Computed values

Within DFT (PBEsol), the (100) surface of Hg3STe2 in Imm2 (4.5 Å film) is found to have an E_vac − E_CBM of 3.85 eV.
The (010) surface plane of Bi1 O4 Y1 in No. 15 (11.0 Å thick) was studied in vdW-DF3-opt2, where its E_vac − E_CBM equals 6.17 eV.
Within DFT (PBEsol), the (11-20) surface plane of Ba2 O2 Se1 Te1 Zn2 in No. 156 (8.4 Å thick) is found to have an E_vac − E_CBM of 2.13 eV.
The (001) surface plane of β-plumbic oxide in No. 136 (6.8 Å thick) was studied in r2SCAN meta-GGA, where its E_vac − E_CBM equals 6.72 eV.
The (100) surface plane of As4 Be1 Sn2 Zn1 in No. 121 (11.5 Å thick) was studied in HSE06 hybrid DFT, where its E_vac − E_CBM equals 4.24 eV.
The (100) surface of Cs3AuGe4 in Pmmn (17.8 Å film) was studied in vdW-DF3-opt1, where its E_vac − E_CBM equals 2.42 eV.
The (100) surface plane of Cs1 Gd1 Te4 in No. 125 (10.2 Å thick) was studied in HISS, where its E_vac − E_CBM equals 3.35 eV.
The (001) surface plane of Rb2 Te5 in No. 12 (15.3 Å thick) was studied in DFT (PBEsol), where its E_vac − E_CBM equals 2.98 eV.
Within DFT (PBEsol), the (001) surface plane of Cu1 K1 S1 in No. 62 (15.5 Å thick) is found to have an E_vac − E_CBM of 2.50 eV.
Within r²SCAN+rVV10, the (11-20) surface plane of Al1 As1 S1 Zn1 in No. 160 (9.8 Å thick) is found to have an E_vac − E_CBM of 3.87 eV.
Within r2SCAN meta-GGA, the (11-20) surface plane of Cu2 La1 O4 Y1 in No. 164 (5.5 Å thick) is found to have an E_vac − E_CBM of 1.53 eV.
Within r2SCAN meta-GGA, the (010) surface plane of Mg2 S4 Se1 Zn3 in No. 8 (5.9 Å thick) is found to have an E_vac − E_CBM of 3.06 eV.